First-principles data

## Ge5S2Se2Te in R3m, neutral S vacancy (site 1 of 2), 40-atom cell, from the pure elements
HSE results
formation enthalpy: 2.51 eV

## intermetallic Mg3YScCo2 in C2/m
HSE results
remark: doubtful: the reference from which the result counts may be unsound
enthalpy of mixing ΔH_mix from the Cmmm end members Mg3Y2Co2 and Mg3Sc2Co2: 13.31 meV per atom

## Zr3Ga7 in C2/m, (110) surface, 7.7 Å film
r²SCAN results
specific surface energy: 1.40 J/m²

## Mg2Cd3Se2Te3(010) surface in Imm2, film 4.5 angstroms in thickness
r²SCAN results
electron affinity χ: 3.49 eV

## mercury zinc telluride Hg2ZnTe3 in I-4m2, bismuth incorporated on the tellurium sublattice (Bi(Te)) (next to 4 Hg), substituted fraction x = 1/15
HSE results
calculated widest DOS gap near the Fermi level EF: 0.281 eV
calculated E_gap (HOMO-LUMO): 0.000 eV

## WMoS2Se2, bromine incorporated on the selenium sublattice (Br(Se)) (next to 2 Mo and 1 W) in a sheet, substituted fraction x = 1/12
vdW-DF2 results
calculated widest DOS gap near the Fermi level EF: 1.020 eV
calculated E_gap (HOMO-LUMO): 0.000 eV

## intermetallic AuCu3 in P6_3/mmc, lithium incorporated on the copper sublattice (Li(Cu)), substituted fraction x = 1/18
r²SCAN results
ΔE_sub: -0.62 eV

## intermetallic AgCu5 in Cmmm
r2SCAN+SOC results
remark: doubtful: it includes the strain energy of another functional's geometry
heat of formation: 0.07 eV per atom

## intermetallic RhPdGa(110) surface in I4mm, film 12.3 angstroms in thickness
PET-OMAD-S (machine-learned potential) results
specific surface energy: 1.56 J/m²

## ordered Sn0.8Ge0.2Se2 in P-3m1, antimony incorporated on the tin sublattice (Sb(Sn)) (site 2 of 2), substituted fraction x = 1/12
rVV10 results
electronic density of states near the Fermi level (within about 0.4 eV): 0.304 states/eV per atom

## Pt5S4Se3Te3 in P1
rMS-RPBEl results
electronic density of states near the Fermi level (within about 0.4 eV): 0.237 states/eV per atom

## magnesium cadmium mercury sulfide MgCd3Hg2S6 in Cm, gold incorporated on the mercury sublattice (Au(Hg)) (site 1 of 2), substituted fraction x = 1/6
HSE results
calculated widest DOS gap near the Fermi level EF: 0.981 eV
calculated E_gap (HOMO-LUMO): 0.416 eV
net spin magnetic moment per cell: 1 Bohr magnetons
largest atomic spin magnetic moment: 0.288 Bohr magnetons

## NaFeO6I(11-20) surface in P312, film 5.0 angstroms in thickness
HISS results
net magnetic moment μ: 0.44 μB per atom

## intermetallic La2CuZn4Al3 in P-4m2, cadmium incorporated on the aluminum sublattice (Cd(Al)) (4-fold site), 6.67% Cd-doped
r²SCAN results
electronic density of states near the Fermi level (within about 0.4 eV): 0.433 states/eV per atom

## hafnium tantalum carbide Hf2Ta5C7 in R-3m, tungsten incorporated on the tantalum sublattice (W(Ta)) (site 1 of 3), 5% W-doped
r2SCAN+rVV10 results
electronic density of states near the Fermi level (within about 0.4 eV): 0.265 states/eV per atom

## ordered PtS0.5Se1.5, neutral missing sulfur atom (V(S)) (site 1 of 2) in a sheet, 36-site supercell, all Δμ = 0 relative to the elemental phases
r2SCAN+SOC results
remark: doubtful: it includes the strain energy of another functional's geometry
formation enthalpy: 2.12 eV

## intermetallic FeMnCo2Ni8 in P-31m
PBEsol+SOC results
electronic density of states near the Fermi level (within about 0.4 eV): 1.242 states/eV per atom
largest atomic spin magnetic moment: 2.922 Bohr magnetons
magnitude of the largest atomic orbital magnetic moment: 0.078 Bohr magnetons

## strontium zinc aluminum silicide Sr4Zn2AlSi5 in P-6m2, mercury incorporated on the zinc sublattice (Hg(Zn)), substituted fraction x = 1/6
HSE results
remark: doubtful: the cells may differ in a second way, such as a distortion that only some of them made, so their differences needn't come from the stated change
ΔE_sub: 0.05 eV

## intermetallic Co7Cu in R-3m
r²SCAN results
lattice parameter along the a axis: 2.480 Å
c: 49.06 Å

## lutetium copper cobalt phosphide LuCuCoP2 in I-4m2, (100) slab, film 5.6 angstroms in thickness
GGA-PBEsol results
electronic density of states near the Fermi level (within about 0.2 eV): 0.650 states/eV per atom

## intermetallic Ni2AuIn4, (10-11)-oriented film, film thickness ~7 Å, plane indexed on the ordered lattice, Ag replacing the outermost In atoms
PBEsol+DMFT results
maximum long-time d-shell magnetic moment in the paramagnetic phase: 0.079 Bohr magnetons
maximum short-time (τ = 0) d-shell moment: 0.947 Bohr magnetons
quasiparticle mass renormalisation: 1.189

## AgGaSe2O8 in C2/m, neutral missing gallium atom (V(Ga)), periodic cell with 48 atoms
RS-DDH results
calculated widest DOS gap near the Fermi level EF: 2.254 eV
net spin magnetic moment per cell: 3 Bohr magnetons
largest atomic spin magnetic moment: 0.596 Bohr magnetons

## In3GaAl4P8 in P3m1, B substituting for Al (site 2 of 4), 1 in 12
PET-OMat-S (machine-learned potential) results
ΔE_sub: 2.16 eV

## Pb6Se5Te(10-10) surface in P-3m1, film 7.5 angstroms in thickness
HSEsol results
electron affinity χ: 4.09 eV

## Ru2ZnAl3 in P4/mmm, (101) surface, 5.8 Å film
GGA-PBEsol results
electron work function: 4.05 eV

## TaSi2C3 in Cm, W substituting for Ta (site 2 of 2), 1 in 6
OFR2 results
electronic density of states near the Fermi level (within about 0.4 eV): 0.251 states/eV per atom

## Hf2Ti2Se7Te in Pm
rVV10 results
calculated energy band gap: 0.00 eV

## intermetallic HfAu4Ga(100) surface in Cmmm, film 4.9 angstroms in thickness
HSE12s results
calculated energy band gap: 0.00 eV

## arsenic trioxide (As2O3) in C2, tin incorporated on the arsenic sublattice (Sn(As)), substituted fraction x = 1/12
rVV10 results
ΔE_sub: 0.72 eV

## barium gold zinc germanide Ba2Au3Zn4Ge in P-4m2, neutral missing zinc atom (V(Zn)) (site 2 of 3), periodic cell with 30 atoms
HSE results
electronic density of states near the Fermi level (within about 0.4 eV): 0.361 states/eV per atom

## strontium osmium oxide SrOsO3 in C2/m, (001) slab, film 16.4 angstroms in thickness
HSE results
calculated energy band gap: 0.45 eV

## BaRhPtIn2 in P4/nmm, (100) surface, 9.3 Å film
HSE results
calculated energy band gap: 0.00 eV